| Formula | Space group | Functional | Remark | net spin moment [μ_B/atom] |
|---|---|---|---|---|
| SrRhN | P42/mmc | r2SCAN+rVV10 | - | 0.00 |
| SrB₂S₄ | I422, no. 97 | r2SCAN+rVV10 | - | 0.00 |
| MgZrS₂ | P4/mmm, no. 123 | DFT-PBEsol | - | 0.00 |
| Na₃La₃Sn₂S₈ | R3m, no. 160 | DFT (r2SCAN) | - | 0.00 |
| AgScS₂ | R3̄m, no. 166 | hybrid DFT (HSE06) | - | 0.00 |
| Cs₂BrClF₂ | Cmmm, no. 65 | DFT (r2SCAN) | - | 0.00 |
| Na₃BiO₄ | P2/c, no. 13 | DFT (r2SCAN) | - | 0.00 |
| GeTaS2 | P63/mmc | optB86b-vdW | - | 0.00 |
| CaPd₃ | Pm3̄m, no. 221 | DFT-PBEsol | - | 0.00 |
| Li₄SeBr₂ | R3m, no. 160 | r2SCAN+D4 | - | 0.00 |
| Hf₃Ni₃Sb₄ | I4̄3d, no. 220 | DFT (r2SCAN) | - | 0.00 |
| TiOF₂ (titanyl fluoride) | P4mm, no. 99 | rev-vdW-DF2 | - | 0.00 |
| ZnAl₂SiP₄ | Pmc2₁, no. 26 | r2SCAN+rVV10 | - | 0.00 |
| NaEr₂Hg₆ | P6/mmm, no. 191 | DFT (r2SCAN) | 4f moments left out | 0.00 |
| BaB₂S₄ | I422, no. 97 | DFT (r2SCAN) | - | 0.00 |
| La₂YPd₂ | P4/mbm, no. 127 | DFT (r2SCAN) | - | 0.00 |
| Pb₂OF₂ | P4₂/nmc, no. 137 | DFT (r2SCAN) | - | 0.00 |
| ScRhSn | Pnma, no. 62 | DFT-PBE | - | 0.00 |
| TiCuZn₂ | P4/mmm, no. 123 | r2SCAN+rVV10 | - | 0.00 |
| Hg₂Sb₂Te₃ | R3̄m, no. 166 | r2SCAN+rVV10 | - | 0.00 |
| GeOF2 | C2/c | rev-vdW-DF2 | - | 0.00 |
| defect chalcopyrite cadmium indium telluride | - | DFT (r2SCAN) | - | 0.00 |
| BaIn₂O₄ | Fd3̄m, no. 227 | r2SCAN+rVV10 | - | 0.00 |
| BeSiAsP | Pmm2, no. 25 | LAK | - | 0.00 |